[SevenNet-0 (machine-learned potential)] tetragonal SrCaCu2F8 (I422): elastic tensor component C44 = 25.92 GPa, ν_VRH = 0.324, vL (polycrystal) = 5.103 km/s, S-wave velocity of the polycrystalline material = 2.605 km/s, Debye characteristic temperature from elastic data = 361.7 K